crystal & symmetry & case & method & remark & net moment [μB per atom] & experiment \\
\hline
holmium oxysulfide & P-3m1, no. 164 & - & PBE & - & 1.60 & - \\
Mn2Al2PbSn & P4mm & - & PW91 & - & 0.55 & - \\
triiron silicide & Pm-3m, no. 221 & - & PBE & - & 1.56 & Fe3Si (D0_3, Fm-3m): saturation moment per atom 1.27 μB (6.5 K, bulk, prepared at 800 C) \\
rhenium gold chloride ReAu2Cl6 & R-3, no. 148 & - & HSE06@PBE & not the ground state & 0.33 & - \\
bismuth ruthenium iron oxide Bi2RuFeO6 & R3, no. 146 & uniaxially strained by +3% along [0001], zero transverse strain & LDA & - & 0.39 & - \\
Ba2RuSnO6 & P4/mmm & -0.5% biaxial strain in the (001) plane & PBEsol & doubtful & 0.03 & - \\
KNaVF6 & F-43m & - & PBE & - & 0.11 & - \\
vanadium diselenide & - & sheet & LDA & - & 0.00 & - \\
La2FeAlO6 & I4/m & -1.5% biaxial strain in the (110) plane & PBE & doubtful: the cells may be in different spin or electronic states, so their differences needn't come from the stated change & 0.10 & - \\
manganese nickel titanium oxide MnNi2TiO6 & R3, no. 146 & - & PBEsol & - & 0.10 & - \\
strontium ruthenium niobium oxide Sr2RuNbO6 & P4/mmm, no. 123 & at 1.5 gigapascals & PBEsol & doubtful & 0.07 & - \\
intermetallic PdNi & R-3m, no. 166 & +1.5% equibiaxial strain in (0001), other strain components zero & revTPSS & - & 0.51 & - \\
intermetallic AgCuCoSn & F-43m, no. 216 & - & r2SCAN & - & 0.43 & - \\
intermetallic FeRhPdAl & Pmmm, no. 47 & - & LDA & not the ground state & 0.84 & - \\
Fe5Pt3Ni2 & P4/mmm & -3% biaxial strain in the (100) plane & PBEsol & - & 1.58 & - \\
NiCl2 & C2/m & - & HSEsol & not the ground state & 0.00 & - \\
LuLaRu6Sn4 & P6/mmm & at 3 GPa & r2SCAN & - & 0.27 & - \\
In2MnSnTe4 & I-42m & +0.8% biaxial strain in the (001) plane & PBEsol & - & 0.00 & - \\
iron cobalt cadmium silicide Fe2Co4CdSi & R-3m, no. 166 & lattice fixed to that of Fe2Co4ZnSi & PBEsol & - & 1.24 & - \\
copper silver fluoride Cu2AgF3 & P-3m1, no. 164 & - & PBEsol & - & 0.06 & - \\
terbium cobalt silver boride TbCoAgB2 & I-4m2, no. 119 & - & r2SCAN & - & 1.50 & - \\
SrTi2HfO6 & R32 & at 6 GPa & r2SCAN & - & 0.19 & - \\
intermetallic MnNiCo2 & P4mm, no. 99 & - & PBE & - & 0.99 & - \\
CuGe2Sn3O6 & P4mm & - & rev-vdW-DF2 & - & 0.01 & - \\
Heusler MnCo2Sb & Fm-3m, no. 225 & - & LDA (VWN) & - & 1.46 & - \\
RbTiOSe & Pmm2 & - & PBE & - & 0.25 & - \\
lanthanum ferrite & Pnma, no. 62 & biaxially strained by +1.5% in the (010) plane & PBEsol & - & 0.59 & unstrained LaFeO3 (orthorhombic perovskite, Pnma): saturation moment per atom 0.0088 μB (single crystal, in a saturating field, weak ferromagnetic moment of canted antiferromagnet, bulk) \\
Fe2OS & R3m & - & PBE & - & 0.00 & - \\
Fe7CoPdNi5 & P4mm & -1.5% biaxial strain in the (001) plane, other dimensions held & vdW-DF-C09 & - & 1.58 & - \\
intermetallic Fe3CoNi8 & Pmmm, no. 47 & - & PBE & - & 1.24 & - \\
SrCaHfIrO6 & I-4 & +1.5% uniaxial strain along [100] & PBEsol & - & 0.09 & - \\
sodium manganese hydride NaMnH3 & Pm-3m, no. 221 & - & LDA (VWN) & not the ground state & 0.00 & - \\